r²SCAN molecular dynamics run on rearranged form of bare monoclinic HfO2(001), then modified (O replaced by S: 2.8 per nm²), recoil ejection of Hf from the surface, kick along the outward normal to the Hf atom, which has 4 Hf-O and 2 Hf-S bonds to the surface and lies 1.16 Å below the highest atom, 1.06 nm² cell at 0 K, one trajectory after a recoil of 16.98 eV, the departing fragment being the kicked atoms with any ligands that hung on them, less any that have broken away finished: surface-normal kinetic energy of the escaping fragment at 13.77 fs = 14.75 eV, surface-normal kinetic energy of the escaping fragment at 25.47 fs = 12.26 eV, surface-normal kinetic energy of the escaping fragment at 40.96 fs = 9.95 eV, surface-normal kinetic energy of the escaping fragment at 58 fs = 8.31 eV, surface-normal kinetic energy of the escaping fragment at 72.98 fs = 7.15 eV, surface-normal kinetic energy of the escaping fragment at 93.98 fs = 4.46 eV